First-principles data

* Li2BeBr4 [I-42m]: r²SCAN+rVV10 lithium electric field gradient (V_zz) 0.049 ×10²¹ V/m², EFG asymmetry parameter η at the Li site 0.76, magnitude of the Li quadrupole coupling constant 0.047 MHz, position of the highest-frequency peak in the lithium NQR spectrum 0.026 MHz, beryllium electric field gradient (V_zz) 0.025 ×10²¹ V/m², EFG asymmetry parameter η at the Be site 0.00
* tetragonal Sr2Ag3Ga4Al [P-4m2, No. 115]: r2SCAN volume per atom 21.6 Å^3/atom
* beta-Na2UO4 [Pbca, No. 61]: r²SCAN + SOC energy separation of the spin-split valence bands 0.00 meV, coefficient α of the SOC-induced valence-band spin splitting 0.00 eV Å, conduction-band spin splitting 0.00 meV, CB spin-splitting coefficient α 0.00 eV Å
* CsCrUO6 [P21/c]: r²SCAN+U shifted to the HSE06 gap 589 nm refractive index for polarization 6° off the c-axis 1.95, b-axis refractive index at 589 nm 1.98, refractive index at 589 nm nearly normal to the bc plane 2.04
* Li2MgCdCl6 [R3]: r²SCAN shifted to the HSE06 gap RI at 589 nm (polarization ⊥ c) 1.79, n (E ∥ c, λ = 589 nm) 1.78
* tetragonal Cr5Ir [P4/mmm, No. 123]: r2SCAN Cr 3d projected DOS at the Fermi level (states/eV per Cr atom) 0.59, Ir 5d projected DOS at the Fermi level (states/eV per Ir atom) 1.23
* monoclinic K5Ce2(SO4)6·H2O [Cc, No. 9]: r²SCAN+U magnetic moment 0.03 μB/atom
* K3Co(CN)6 [P21/c]: r2SCAN E_f -0.23 eV atom⁻¹
* monoclinic CsCuRuF6 [C2/c, No. 15]: r2SCAN electron density-of-states effective mass 19 mₑ, effective density of states in the conduction band at room temperature 2.1e+21 per cm³, energy offset of the next same-spin conduction band 0.40 eV, valence-band hole effective mass 6.0 mₑ, DOS effective mass m*_DOS (holes) 8.0 mₑ, effective valence band density of states (300 K) 5.7e+20 per cm³
* monoclinic RbSm(CO3)2 [C2/c, No. 15]: r2SCAN E(VB) − E(VB−1) 0.16 eV
* LaMgGa [P-62m]: r2SCAN Ga 4p orbital occupancy per atom 2.8, gallium 4p band centre (filled states only, Fermi level at zero) -1.57 eV
* tetragonal LaCu4 [I4/mmm, No. 139]: r2SCAN reflectance at 450 nm 51 %, reflectance at 550 nm 56 %, reflectance at 633 nm 61 %, reflectance at 650 nm 61 %